First-principles data

isolated slab of 6 cation layers cleaved from bulk brookite TiO2 parallel to (010), orientation given for a 9.2 × 5.4 × 5.1 Å bulk cell, each surface carrying 2 adsorbed H2O per 47 Å² by r2SCAN+rVV10 (remark: not checked against measurements) => mean bond length of OH bound to 2 cations (at the surface) 2.01 Å, mean Bader charge of OH bound to 2 cations (at the surface) -0.62 e, mean bond length of H2O bound to 1 cation (at the surface) 2.13 Å, mean Bader charge of H2O bound to 1 cation (at the surface) 0.04 e